DFT results

Ta substituting for Bi in rhombohedral Bi2Te3 [R-3m] (1 in 14) was studied in r2SCAN+rVV10, where its unit-cell edge length a equals 4.378 angstrom, its cell parameter along the c axis equals 31.32 angstrom, its mean distance between the dopant and its 6 nearest neighbours equals 2.856 angstrom and its volume change per atom equals -1.642 %.
A neutral As-on-P antisite (site 1 of 2) in In3Ga5P2As6 [P1] (32-atom cell, from the pure elements) was studied in LDA (remark: doubtful: it includes the strain energy of another functional's geometry), where its formation enthalpy equals 0.06 eV.